We ran PET-OMat on ZrTi$_{2}$Ga [Cmcm, no. 63] (temperature: 1200) and found that its CTE anisotropy Δα (max − min over a, b and c) between 300 K and 1200 K, from MD using a universal MLIP is 2.2 ×10⁻⁶ K⁻¹.